Computed values

At the r²SCAN molecular dynamics level, a struck N lattice atom in BN (hexagonal BN structure, atom with 3 B neighbours, 192 atoms at 0 K, lattice from r2SCAN+rVV10, recoil direction [-0.1 -0.52 0.62 1] (77° from a bond), passing 1.2 Å from the B atom 3.0 Å along the path) (remark: not checked against measurements; from the kinematics of one head-on collision with a free atom) shows a kinematic threshold energy Eth of incident H ions for any lasting lattice damage of 94.6 eV, a kinematic threshold energy Eth of incident He ions for any lasting lattice damage of 34.3 eV, a kinematic threshold energy Eth of incident B ions for any lasting lattice damage of 24.1 eV, a kinematic threshold energy Eth of incident F ions for any lasting lattice damage of 24.3 eV, a kinematic threshold energy Eth of incident Ar ions for any lasting lattice damage of 30.8 eV and a kinematic threshold energy Eth of incident As ions for any lasting lattice damage of 44.6 eV.